Computed values

When the etch step (*O)3Si(OH) + HF(g) + H2O(g) → (*O)3SiF + H2O(g) + H2O(g) (HF replacing OH, with H2O as the proton's relay) on amorphous SiO2 with a surface OH concentration of 4.1 × 10¹⁴ cm⁻² (at a site where one Si atom starts bonded to O at 1.59, O at 1.61, O at 1.64, O at 1.65 Å, 1.45 nm² cell) is calculated with r²SCAN+rVV10 (remark: this method missed its lab check on barriers; one patch of a glass that a learned potential made; one site of one small amorphous model; the surface is metastable, as it has a lower form), the activation barrier relative to the adsorbed state is 1.19 eV, the ETS relative to the separated reactants is -0.22 eV and the barrier for the reverse step, starting from an intermediate is 0.95 eV.